Computed values

With r²SCAN, we obtain for Y3Au4Ga2 in C2/m an Y 4d projected DOS at the Fermi level (states/eV per Y atom) of 0.66, an Au 5d projected DOS at the Fermi level (states/eV per Au atom) of 0.079, a Ga 4s projected DOS at the Fermi level (states/eV per Ga atom) of 0.030 and a Ga 4p projected DOS at the Fermi level (states/eV per Ga atom) of 0.52.
Calculations on LaAuIn in Pnma with r²SCAN yield a La 5d projected DOS at the Fermi level (states/eV per La atom) of 0.97, a La 4f projected DOS at the Fermi level (states/eV per La atom) of 0.13, an Au 5d projected DOS at the Fermi level (states/eV per Au atom) of 0.10, an In 5s projected DOS at the Fermi level (states/eV per In atom) of 0.035 and an In 5p projected DOS at the Fermi level (states/eV per In atom) of 0.88.
With r²SCAN, we obtain for Zr4CS5 in C2/m a Zr 4d projected DOS at the Fermi level (states/eV per Zr atom) of 0.61, a C 2p projected DOS at the Fermi level (states/eV per C atom) of 0.060 and a S 3p projected DOS at the Fermi level (states/eV per S atom) of 0.15.
Calculations on CaLaN4 in C2 with r²SCAN yield a Ca 3d projected DOS at the Fermi level (states/eV per Ca atom) of 0.14, a La 5d projected DOS at the Fermi level (states/eV per La atom) of 0.21, a La 4f projected DOS at the Fermi level (states/eV per La atom) of 0.22 and a N 2p projected DOS at the Fermi level (states/eV per N atom) of 0.53.